{"formula": "tetragonal platinum(II) sulfide", "xc": "r2SCAN+D4", "m*_DOS,e [mₑ]": 1.15, "smallest splitting between the lowest and next conduction bands near the conduction band minimum [eV]": 0.84, "minimum directional electron effective mass [mₑ]": 0.65, "heaviest principal electron mass [mₑ]": 1.21, "vertical energy gap from the conduction band edge to the next band up [eV]": 0.84, "hole DOS mass [mₑ]": 3.13}
{"formula": "Tl2CoFeO6", "sg": "R3", "xc": "r2SCAN+U", "m*_DOS,e [mₑ]": 0.21, "smallest splitting between the lowest and next conduction bands near the conduction band minimum [eV]": 1.47, "minimum directional electron effective mass [mₑ]": 0.33, "heaviest principal electron mass [mₑ]": 0.36, "vertical energy gap from the conduction band edge to the next band up [eV]": 1.55, "hole DOS mass [mₑ]": 3.68}
{"formula": "Cl5CuLi4", "sg": "P6_3mc, no. 186", "xc": "r2SCAN+rVV10", "m*_DOS,e [mₑ]": 0.66, "minimum directional electron effective mass [mₑ]": 0.39, "heaviest principal electron mass [mₑ]": 3.52, "vertical energy gap from the conduction band edge to the next band up [eV]": 0.05, "hole DOS mass [mₑ]": 4.26, "smallest principal effective mass of holes [mₑ]": 1.66}
{"formula": "SrMg2N2", "sg": "P63/mmc", "xc": "r2SCAN+rVV10", "m*_DOS,e [mₑ]": 0.24, "minimum directional electron effective mass [mₑ]": 0.21, "heaviest principal electron mass [mₑ]": 0.27, "vertical energy gap from the conduction band edge to the next band up [eV]": 0.68, "hole DOS mass [mₑ]": 1.77, "smallest principal effective mass of holes [mₑ]": 0.58}
{"formula": "Be3O4Sr", "sg": "P-62c, no. 190", "xc": "r2SCAN meta-GGA", "m*_DOS,e [mₑ]": 0.51, "minimum directional electron effective mass [mₑ]": 0.48, "heaviest principal electron mass [mₑ]": 0.61, "vertical energy gap from the conduction band edge to the next band up [eV]": 0.67, "hole DOS mass [mₑ]": 3.30, "smallest principal effective mass of holes [mₑ]": 1.14}
{"formula": "FeIn2GaTe4", "sg": "C2", "xc": "r2SCAN+rVV10", "m*_DOS,e [mₑ]": 3.23, "minimum directional electron effective mass [mₑ]": 1.29, "heaviest principal electron mass [mₑ]": 3.67, "vertical energy gap from the conduction band edge to the next band up [eV]": 0.11, "hole DOS mass [mₑ]": 0.84, "smallest principal effective mass of holes [mₑ]": 0.46}
{"formula": "CsAuI2Br", "sg": "I4/mmm", "xc": "r2SCAN+rVV10", "m*_DOS,e [mₑ]": 1.38, "minimum directional electron effective mass [mₑ]": 0.13, "vertical energy gap from the conduction band edge to the next band up [eV]": 2.36, "hole DOS mass [mₑ]": 0.84, "smallest principal effective mass of holes [mₑ]": 0.13, "hole effective mass in the heaviest direction [mₑ]": 1.83}
{"formula": "ordered InTe0.25Se0.75", "sg": "P3m1, no. 156", "xc": "r2SCAN+rVV10", "m*_DOS,e [mₑ]": 0.12, "minimum directional electron effective mass [mₑ]": 0.09, "heaviest principal electron mass [mₑ]": 0.15, "vertical energy gap from the conduction band edge to the next band up [eV]": 1.16, "hole DOS mass [mₑ]": 0.68, "smallest principal effective mass of holes [mₑ]": 0.11}
{"formula": "chromium sulfide bromide (CrSBr)", "sg": "P4_2/mmc, no. 131", "xc": "r2SCAN+rVV10", "m*_DOS,e [mₑ]": 0.36, "minimum directional electron effective mass [mₑ]": 0.09, "heaviest principal electron mass [mₑ]": 1.85, "vertical energy gap from the conduction band edge to the next band up [eV]": 0.30, "hole DOS mass [mₑ]": 1.18, "smallest principal effective mass of holes [mₑ]": 0.37}
{"formula": "double perovskite O6Sr2TeZn", "sg": "I4/m, no. 87", "xc": "r2SCAN meta-GGA", "m*_DOS,e [mₑ]": 0.347, "minimum directional electron effective mass [mₑ]": 0.332, "heaviest principal electron mass [mₑ]": 0.364, "vertical energy gap from the conduction band edge to the next band up [eV]": 3.79, "hole DOS mass [mₑ]": 3.58, "smallest principal effective mass of holes [mₑ]": 1.648}
{"formula": "CaBiO3", "sg": "R3", "xc": "r2SCAN+rVV10", "m*_DOS,e [mₑ]": 1.53, "minimum directional electron effective mass [mₑ]": 0.69, "heaviest principal electron mass [mₑ]": 0.72, "vertical energy gap from the conduction band edge to the next band up [eV]": 3.44, "hole DOS mass [mₑ]": 7.59, "smallest principal effective mass of holes [mₑ]": 1.14}
{"formula": "GaNbO6Pb2", "sg": "Amm2, no. 38", "xc": "r2SCAN meta-GGA", "m*_DOS,e [mₑ]": 4.32, "minimum directional electron effective mass [mₑ]": 0.77, "vertical energy gap from the conduction band edge to the next band up [eV]": 0.55, "hole DOS mass [mₑ]": 0.76, "smallest principal effective mass of holes [mₑ]": 0.35, "hole effective mass in the heaviest direction [mₑ]": 1.24}